Simulation summary

According to PBE0-D3(BJ), the gas-phase reaction MoF6 + NH3 → MoF5(NH2) + HF (remark: not checked against measurements) has a heat of reaction at 298 K (ΔH, negative if exothermic) of 25.1 kJ/mol and a ΔS of reaction at T = 298 K and p = 1 bar of 10 J/(mol K). According to ωB97M(2)//PBE0-D3(BJ), the gas-phase reaction BMe2(iBu) → BHMe2 + Me2C=CH2 (remark: not checked against measurements) has a heat of reaction at 298 K (ΔH, negative if exothermic) of 119.0 kJ/mol. At the ωB97M-V//PBE0-D3(BJ) level, the gas-phase reaction CoCl2 → CoCl + Cl shows a ΔH$_{rxn}$ at 298 K of 410.1 kJ/mol. At the optB88-vdW//PBE0-D3(BJ) level, the gas-phase reaction Al(CH3CH(CH2)CH3)2(iPr-amd) → Al(CH3CH(CH2)CH3)(iPr-amd) + CH3CH(CH2)CH3 (iPr-amd: N,N'-diisopropylacetamidinate) (remark: not checked against measurements) shows a ΔH$_{rxn}$ at 298 K of 324.8 kJ/mol. According to PBE0-D3(BJ)//ωB97X-D3(BJ), the oxidative addition reaction CuCl + CH$_{3}$CH$_{2}$I → Cu(C$_{2}$H$_{5}$)ClI in the gas phase (remark: the same calculation in ωB97M-V missed its lab check on transition metals' reaction enthalpies; a species has a lower, rearranged form; a species is a high-lying triplet, not what would really form) has a heat of reaction ΔH at 298 K of 32.9 kJ/mol. According to ωB97M(2)//PBE0-D3(BJ), the gas-phase reaction CH3C(CH2)NCH2 → CH3CCH2 + CH2N (remark: not checked against measurements) has a ΔH$_{rxn}$ at 298 K of 362.5 kJ/mol. According to ωB97M(2)//PBE0-D3(BJ), the gas-phase reaction Sb(OiPr)3 + H2O → Sb(OH)(OiPr)2 + iPrOH (remark: not checked against measurements) has a heat of reaction at 298 K (ΔH, negative if exothermic) of 4.3 kJ/mol. According to ωB97M-V//PBE0-D3(BJ), the gas-phase reaction Al(acac)I2 → AlI2 + acac (acac: acetylacetonate) (remark: not checked against measurements) has a ΔH$_{rxn}$ at 298 K of 566.4 kJ/mol. At the CCSD(T)//PBE0-D3(BJ) level, the gas-phase reaction AsH2(NEt2) → AsH + HNEt2 (remark: not checked against measurements) shows a heat of reaction at 298 K (ΔH, negative if exothermic) of 116.9 kJ/mol. According to optB88-vdW//PBE0-D3(BJ), the gas-phase reaction TiBr4 → TiBr3 + Br (remark: not checked against measurements) has a ΔH$_{rxn}$ at 298 K of 348.6 kJ/mol. At the ωB97M-V//PBE0-D3(BJ) level, the gas-phase reaction TaF5 + H2S → TaF4(SH) + HF (remark: not checked against measurements) shows a heat of reaction at 298 K (ΔH, negative if exothermic) of 68.4 kJ/mol, a reaction free energy at 298 K and 1 bar of 68 kJ/mol, a reaction free energy at 500 K and 1 bar of 67 kJ/mol and a reaction free energy at 700 K and 1 bar of 66 kJ/mol. According to ωB97M-V//ωB97X-D3(BJ), the gas-phase conversion of GaF$_{3}$ to Ga(CH$_{3}$O)F$_{2}$ via protonolysis by CH$_{3}$OH with release of HF has a heat of reaction ΔH at 298 K of 18.8 kJ/mol, a ΔG$_{rxn}$ (100 °C, 1 bar) of 18.3 kJ/mol, a ΔG$_{rxn}$ (200 °C, 1 bar) of 18.7 kJ/mol, a ΔG$_{rxn}$ (300 °C, 1 bar) of 19.0 kJ/mol and a ΔG$_{rxn}$ (400 °C, 1 bar) of 19.3 kJ/mol. According to PW6B95-D3(BJ)//ωB97X-D3(BJ) (ωB97X-V for some structures), the gas-phase oxidative addition Ru(PhEt) + HCl → RuH(PhEt)Cl (PhEt: ethylbenzene) (remark: the same calculation in ωB97M-V missed its lab check on transition metals' reaction enthalpies) has a heat of reaction ΔH at 298 K of -232.9 kJ/mol. At the ωB97M-V//ωB97X-D3(BJ) level, the gas-phase reaction CH3CH2OH + Si(NH2)4 → NH3 + Si(NH2)3(OCH2CH3) (second reactant: a molecular model of an amino group; surface modeled: silicon nitride) (remark: not checked against measurements) shows a heat of reaction ΔH at 298 K of -48.2 kJ/mol, a ΔG$_{rxn}$ (100 °C, 1 bar) of -49.7 kJ/mol, a ΔG$_{rxn}$ (200 °C, 1 bar) of -49.1 kJ/mol, a ΔG$_{rxn}$ (300 °C, 1 bar) of -48.4 kJ/mol and a ΔG$_{rxn}$ (400 °C, 1 bar) of -47.6 kJ/mol. According to ωB97M(2)//PBE0-D3(BJ), the gas-phase reaction As(iPr)3 → AsH(iPr)2 + propene (remark: not checked against measurements) has a heat of reaction at 298 K (ΔH, negative if exothermic) of 91.4 kJ/mol. At the ωB97M-V//PBE0-D3(BJ) level, the gas-phase reaction CH3CH(CH3)NH2 → CH3CHCH2 + NH3 (remark: not checked against measurements) shows a ΔH$_{rxn}$ at 298 K of 62.7 kJ/mol. At the CCSD(T)//ωB97X-D3(BJ) level, the gas-phase abstraction Zn(C2H5)2 + H → Zn(C2H4)(C2H5) + H2 shows a heat of reaction ΔH at 298 K of -45.1 kJ/mol. According to rev-vdW-DF2//PBE0-D3(BJ), the gas-phase reaction Al(N(CH3)2)3 → Al(CH3NCH2)(N(CH3)2)2 + H (remark: not checked against measurements) has a ΔH$_{rxn}$ at 298 K of 368.0 kJ/mol. According to ωB97M(2)//PBE0-D3(BJ), the gas-phase reaction Ca(iPr-amd)2 + H2O → Ca(OH)(iPr-amd) + HiPr-amd (iPr-amd: N,N'-diisopropylacetamidinato) (remark: not checked against measurements) has a heat of reaction at 298 K (ΔH, negative if exothermic) of 43.3 kJ/mol. At the ωB97M-V//PBE0-D3(BJ) level, the gas-phase reaction GaEt3 + H2S → GaEt2(SH) + C2H6 (remark: not checked against measurements) shows a heat of reaction at 298 K (ΔH, negative if exothermic) of -121.8 kJ/mol, a reaction free energy at 298 K and 1 bar of -121 kJ/mol, a reaction free energy at 500 K and 1 bar of -121 kJ/mol and a reaction free energy at 700 K and 1 bar of -122 kJ/mol. According to CCSD(T)//PBE0-D3(BJ), the gas-phase reaction SiH3Et → SiH2 + C2H6 has a heat of reaction at 298 K (ΔH, negative if exothermic) of 217.3 kJ/mol. According to PBE0-D3(BJ), the gas-phase reaction SiHMe(OEt)2 + NH3 → SiH(NH2)(OEt)2 + CH4 has a heat of reaction at 298 K (ΔH, negative if exothermic) of -63.0 kJ/mol and a ΔS of reaction at T = 298 K and p = 1 bar of -6 J/(mol K). According to PBE0-D3(BJ), the gas-phase reaction Co(acac)3 + H2O → Co(OH)(acac)2 + Hacac (acac: acetylacetonato) (remark: not checked against measurements; a ground state's spin is unsure) has a heat of reaction at 298 K (ΔH, negative if exothermic) of 99.0 kJ/mol and a ΔS of reaction at T = 298 K and p = 1 bar of 94 J/(mol K). At the r2SCAN-D4//ωB97X-D3(BJ) level, the formation of Ga(CH$_{3}$CH)(C$_{2}$H$_{5}$)$_{2}$ and H$_{2}$ from Ga(C$_{2}$H$_{5}$)$_{3}$ and a free H atom via gas-phase abstraction shows a heat of reaction ΔH at 298 K of -57.5 kJ/mol. At the r2SCAN-D4//PBE0-D3(BJ) level, the gas-phase reaction ZrCl3(NHEt) → ZrHCl3 + HN=CHMe (remark: not checked against measurements) shows a heat of reaction at 298 K (ΔH, negative if exothermic) of 228.2 kJ/mol. According to r2SCAN-D4//PBE0-D3(BJ), the gas-phase reaction InI3 + HF → InFI2 + HI (remark: not checked against measurements) has a heat of reaction at 298 K (ΔH, negative if exothermic) of 76.0 kJ/mol. According to ωB97M-V//ωB97X-D3(BJ), the gas-phase addition of HI to MoOF$_{4}$ to form Mo(OH)F$_{4}$I (remark: not checked against measurements) has a heat of reaction ΔH at 298 K of 79.3 kJ/mol, a ΔG$_{rxn}$ (100 °C, 1 bar) of 127.8 kJ/mol, a ΔG$_{rxn}$ (200 °C, 1 bar) of 141.2 kJ/mol, a ΔG$_{rxn}$ (300 °C, 1 bar) of 154.4 kJ/mol and a ΔG$_{rxn}$ (400 °C, 1 bar) of 167.5 kJ/mol. According to PBE0-D3(BJ), the gas-phase reaction ZnF2 + NH3 → ZnF(NH2) + HF (remark: not checked against measurements) has a heat of reaction at 298 K (ΔH, negative if exothermic) of 35.3 kJ/mol and a ΔS of reaction at T = 298 K and p = 1 bar of 12 J/(mol K). At the ωB97M-V//PBE0-D3(BJ) level, the gas-phase reaction SeH(iBu) → SeH2 + Me2C=CH2 (remark: not checked against measurements) shows a heat of reaction at 298 K (ΔH, negative if exothermic) of 66.0 kJ/mol, a reaction free energy at 298 K and 1 bar of 22 kJ/mol, a reaction free energy at 500 K and 1 bar of -8 kJ/mol and a reaction free energy at 700 K and 1 bar of -39 kJ/mol. According to ωB97M-V//PBE0-D3(BJ), the gas-phase reaction Pt(MeCp)Me3 + NH3 → Pt(MeCp)Me2(NH2) + CH4 (remark: not checked against measurements) has a heat of reaction at 298 K (ΔH, negative if exothermic) of 23.1 kJ/mol, a reaction free energy at 298 K and 1 bar of 30 kJ/mol, a reaction free energy at 500 K and 1 bar of 33 kJ/mol and a reaction free energy at 700 K and 1 bar of 37 kJ/mol. At the ωB97M-V//PBE0-D3(BJ) level, the gas-phase reaction MoI3 + NH3 → MoI2(NH2) + HI (remark: not checked against measurements) shows a heat of reaction at 298 K (ΔH, negative if exothermic) of 43.4 kJ/mol, a reaction free energy at 298 K and 1 bar of 41 kJ/mol, a reaction free energy at 500 K and 1 bar of 37 kJ/mol and a reaction free energy at 700 K and 1 bar of 33 kJ/mol. According to PBE0-D3(BJ), the gas-phase reaction Y(tBu)3 → YH(tBu)2 + Me2C=CH2 (remark: not checked against measurements) has a heat of reaction at 298 K (ΔH, negative if exothermic) of 101.6 kJ/mol and a ΔS of reaction at T = 298 K and p = 1 bar of 192 J/(mol K).